{"formula": "bare GaAs(110)", "case": "W atom (in F5W; bonded to 5 F, and to As of the surface) of the adsorbed product of the step WF6 → WF5* + F*, coverage 0.74 per nm²", "xc": "r²SCAN+rVV10", "remark": "the product may have lower forms", "minimum W–F bond length [Å]": 1.83, "longest W–F bond length [Å]": 1.91, "W(adsorbate)-As(surface) bond distance [Å]": 2.52, "perpendicular height above the outermost heavy atom of the adsorbate-free substrate [Å]": 1.7}